Simulation summary

Within r2SCAN+rVV10, a neutral Fe vacancy in ZrFe$_{2}$O$_{5}$ (No. 63) (48-atom host supercell) is found to have a net spin moment of the cell of 2 μB and a largest spin moment on one atom of 4.005 μB. A neutral La vacancy in LaCsTe$_{2}$ (No. 166) (28-atom host supercell) was studied in LDA (remark: doubtful: the moment doesn't fit the electron count, so bands are partly filled on this k-mesh), where its net spin moment of the cell equals 2.518 μB and its largest spin moment on one atom equals 0.220 μB. Sr-site Lu in SrH$_{4}$N$_{2}$ (No. 70) (site fraction 1/4) was studied in rVV10 (remark: doubtful), where its net spin moment of the cell equals 0.001 μB and its largest spin moment on one atom equals 0.000 μB. Within PBEsol, a neutral Zn vacancy (site 1 of 3) in ordered Mg$_{0.5}$Zn$_{0.5}$Se (No. 8) (24-atom host supercell) (remark: doubtful: it relaxed to a cell whose proportions differ from the given one's by over 8%) is found to have a net spin moment of the cell of 1.287 μB and a largest spin moment on one atom of 0.197 μB. Within SCAN+rVV10, Sb-site vanadium (6-fold site) in Sb$_{4}$Te$_{3}$ (No. 166) (site fraction 1/16) (remark: doubtful: the moment doesn't fit the electron count, so bands are partly filled on this k-mesh) is found to have a net spin moment of the cell of 2.667 μB and a largest spin moment on one atom of 2.505 μB. A neutral Na vacancy (site 1 of 4) in Na4FeO3 (Cc) (32-atom cell) was studied in PBEsol, where its net spin moment of the cell equals 15 μB and its largest spin moment on one atom equals 3.118 μB. A neutral Sb vacancy (site 3 of 4) in ordered In$_{0.6}$Al$_{0.4}$As$_{0.2}$Sb$_{0.8}$ (No. 44) (30-atom host supercell) was studied in r2SCAN (remark: doubtful: the moment doesn't fit the electron count, so bands are partly filled on this k-mesh), where its net spin moment of the cell equals 0.531 μB and its largest spin moment on one atom equals 0.075 μB. Sn-site Fe (site 2 of 4) in Sn$_{4}$HfS$_{2}$Se$_{8}$ (No. 156) (site fraction 1/12) was studied in HSE06, where its net spin moment of the cell equals 2 μB and its largest spin moment on one atom equals 2.953 μB. Within optB86b-vdW, a neutral O vacancy (next to 1 Nb and 1 Ta) in ordered KTa$_{0.75}$Nb$_{0.25}$O$_{3}$ (No. 229) (40-atom host supercell) is found to have a net spin moment of the cell of 0.077 μB and a largest spin moment on one atom of 0.015 μB. S-site Cl (next to 1 Sb) in Cu$_{2}$Ba$_{3}$Rb$_{2}$Sb$_{2}$S$_{10}$ (No. 2) (site fraction 1/20) was studied in r2SCAN, where its net spin moment of the cell equals 1 μB and its largest spin moment on one atom equals 0.254 μB. Within r2SCAN+D3(BJ), Ca-site K in post-titanite CaGe$_{2}$O$_{5}$ (site fraction 1/4) is found to have a net spin moment of the cell of 1 μB and a largest spin moment on one atom of 0.465 μB. Within WC, Be-site Bi in B3 beryllium sulphide (site fraction 1/16) (remark: doubtful: the moment doesn't fit the electron count, so bands are partly filled on this k-mesh) is found to have a net spin moment of the cell of 0.897 μB and a largest spin moment on one atom of 0.171 μB. Mn substituting for Ta in TaTe4 (C2/c) (1 in 6) was studied in MS-PBEl (remark: doubtful: the moment doesn't fit the electron count, so bands are partly filled on this k-mesh), where its net spin moment of the cell equals 3.745 μB and its largest spin moment on one atom equals 3.808 μB. Within PBEsol, Al-site As in AlFe$_{2}$Mn (No. 139) (site fraction 1/8) (remark: doubtful: the moment doesn't fit the electron count, so bands are partly filled on this k-mesh) is found to have a net spin moment of the cell of 1.203 μB and a largest spin moment on one atom of 2.392 μB. Within r2SCAN, Sb substituting for Se (next to 3 Cd and 1 Mg) in MgCd6ZnSe8 (I-4m2) (1 in 16) (remark: doubtful) is found to have a net spin moment of the cell of 1 μB and a largest spin moment on one atom of 0.328 μB. Within Hartree-Fock, a neutral Sr vacancy in Sr$_{3}$GeO$_{5}$ (No. 215) (36-atom host supercell) is found to have a net spin moment of the cell of 2 μB and a largest spin moment on one atom of 0.968 μB. Within rVV10, a neutral S vacancy (site 3 of 3) in WMoS3Te (R3m) (24-atom cell) (remark: doubtful) is found to have a net spin moment of the cell of 0.122 μB and a largest spin moment on one atom of 0.030 μB. Within rev-vdW-DF2, neutral Cu at an interstitial site in TiBaP$_{2}$S$_{8}$ (No. 147) (36-atom host supercell) (remark: doubtful) is found to have a net spin moment of the cell of 0.000 μB and a largest spin moment on one atom of 0.000 μB. Ge-site Fe in zinc metagermanate ilmenite (site fraction 1/8) was studied in PBEsol+SOC, where its net spin moment of the cell equals 2.002 μB, its largest spin moment on one atom equals 1.720 μB and its largest orbital moment on one atom, in size equals 0.010 μB. A neutral Al vacancy (site 3 of 3) in ordered Ga$_{0.4}$Al$_{0.6}$As$_{0.8}$Sb$_{0.2}$ (No. 44) (30-atom host supercell) was studied in LDA (remark: doubtful), where its net spin moment of the cell equals 0.000 μB and its largest spin moment on one atom equals 0.000 μB. Within PBEsol, Hf-site Ta in Al$_{2}$CoHf (No. 123) (site fraction 1/8) (remark: doubtful) is found to have a net spin moment of the cell of 2.34 μB. Within r2SCAN, O-site N (site 8 of 8) in ordered AlTa$_{0.5}$Nb$_{0.5}$O$_{4}$ (No. 8) (dopant: N, 6.25%) is found to have a net spin moment of the cell of 1 μB and a largest spin moment on one atom of 0.586 μB. Ti-site Fe in titania-II (No. 60) (site fraction 1/8) was studied in PBEsol+U, where its net spin moment of the cell equals 4.001 μB and its largest spin moment on one atom equals 3.804 μB. Within AM05, Sn-site In in Sn$_{2}$TlBr$_{5}$ (No. 69) (site fraction 1/8) is found to have a net spin moment of the cell of 1.002 μB and a largest spin moment on one atom of 0.334 μB. Within PBEsol, a neutral I-on-Pd antisite defect in tetragonal rubidium hexaiodopalladate (Rb₂PdI₆) (I4/m, #87) (36-atom cell) (remark: doubtful) is found to have a net spin moment of the cell of 0.498 μB and a largest spin moment on one atom of 0.112 μB. Within r2SCAN, Al-site Ge in orthorhombic perovskite scandium aluminate (dopant: Ge, 12.5%) is found to have a net spin moment of the cell of 1 μB and a largest spin moment on one atom of 0.276 μB. Co-site Ni in Al$_{11}$Co (No. 164) (site fraction 1/4) was studied in HSE06 (remark: doubtful), where its net spin moment of the cell equals 2.259 μB and its largest spin moment on one atom equals 1.166 μB. Cu-site Ni (site 2 of 3) in InCu$_{2}$ScO$_{4}$ (No. 12) (site fraction 1/8) was studied in AK13, where its net spin moment of the cell equals 0.999 μB and its largest spin moment on one atom equals 1.018 μB. Within PBEsol, a neutral Ag vacancy in AgKO$_{2}$ (No. 47) (32-atom host supercell) is found to have a net spin moment of the cell of 3 μB and a largest spin moment on one atom of 0.388 μB. A neutral Ti vacancy in CdTiO3 (Pmc21) (40-atom cell) was studied in PBEsol, where its net spin moment of the cell equals 4 μB and its largest spin moment on one atom equals 0.615 μB. Within r2SCAN, Y-site Ti (site 1 of 2) in hexagonal GaYO$_{3}$ (No. 185) (site fraction 1/6) (remark: doubtful: the run may have ended in a false, metastable or unconverged electronic or spin state) is found to have a net spin moment of the cell of 0.938 μB and a largest spin moment on one atom of 0.757 μB. A neutral Mn vacancy in NaMnO4 (P21/c) (24-atom cell) was studied in PBEsol (remark: doubtful: this method may have relaxed the cell to another structure than the given one), where its net spin moment of the cell equals 1 μB and its largest spin moment on one atom equals 0.256 μB.